DFT results

When SrAgCoF6 (space group P42nm, tetragonal) is calculated with r2SCAN+U, the ρ_calc is 4.38 g/cm^3.

We ran DFT (r2SCAN) on MgPd2Au (space group Fm-3m, cubic) and found that its ρ_calc is 11.3 g/cm^3.

We ran r2SCAN+U on NiMn2(PO4)3 (space group C2, monoclinic) (remark: elastically unstable) and found that its ρ_calc is 3.61 g/cm^3.

We ran DFT (r2SCAN) on BaMgAg3 (space group P63/mmc, hexagonal) and found that its ρ_calc is 6.25 g/cm^3.

We ran DFT (r2SCAN) on Na3Si17 (space group Fd-3m, cubic) and found that its ρ_calc is 2.28 g/cm^3.

We ran DFT (r2SCAN) on Ba2ZnIn4Ga3 (space group P-4m2) and found that its ρ_calc is 6.43 g/cm^3.

When AgTa(PO4)2 (space group C2/m, monoclinic) is calculated with DFT (r2SCAN) (remark: elastically unstable), the ρ_calc is 4.37 g/cm^3.

When ScMg2Sn3 (space group Cmmm) is calculated with DFT (r2SCAN), the ρ_calc is 5.44 g/cm^3.

When lutetium polonide (space group Fm-3m, cubic) is calculated with r2SCAN+rVV10 (remark: elastically unstable), the ρ_calc is 10.8 g/cm^3.

When Sr2RhPd3Bi4 (space group P-4m2, tetragonal) is calculated with r2SCAN+rVV10, the ρ_calc is 9.58 g/cm^3.

When Ni2In-type strontium difluoride is calculated with DFT (r2SCAN) (remark: elastically unstable), the ρ_calc is 4.97 g/cm^3. Measurements on SrF2 (Fm-3m) find a density of 4.24 g/cm³ (theoretical full density).

When NpIrSn (space group Amm2, orthorhombic) is calculated with DFT (r2SCAN), the ρ_calc is 14 g/cm^3.

We ran DFT (r2SCAN) on BaCuF6 (space group R-3m) and found that its ρ_calc is 4.78 g/cm^3.

When SrNiIrP2 (space group I-4m2) is calculated with DFT (r2SCAN) (remark: elastically unstable), the ρ_calc is 7.42 g/cm^3.

When Ca4GaNbO8 (space group P21/c, monoclinic) is calculated with DFT (r2SCAN), the ρ_calc is 4.00 g/cm^3.

We ran r2SCAN+rVV10 on SrInAlS4 (space group Cmcm, orthorhombic) (remark: elastically unstable) and found that its ρ_calc is 3.29 g/cm^3.

We ran DFT (r2SCAN) on Sr2CaPd4Sn3 (space group P-4m2, tetragonal) and found that its ρ_calc is 6.88 g/cm^3.

When Zr4CrBi2 (space group I4/mcm, tetragonal) is calculated with DFT (r2SCAN), the ρ_calc is 8.14 g/cm^3.

We ran DFT (r2SCAN) on Ba2LaZn (space group P4mm) and found that its ρ_calc is 4.59 g/cm^3.

When Ba2PdGa7 (space group P-4m2, tetragonal) is calculated with DFT (r2SCAN), the ρ_calc is 6.54 g/cm^3.

We ran DFT (r2SCAN) on Hf3TiN4 (space group Pm-3m) and found that its ρ_calc is 11.9 g/cm^3.

When Cr2Fe3Al3 (space group Immm) is calculated with DFT (r2SCAN), the ρ_calc is 5.96 g/cm^3.

We ran DFT (r2SCAN) on Ni2Pd (space group Immm, orthorhombic) and found that its ρ_calc is 10.2 g/cm^3.

We ran r2SCAN+rVV10 on Ba2Pt4BiSb3 (space group P-4m2, tetragonal) and found that its ρ_calc is 11.1 g/cm^3.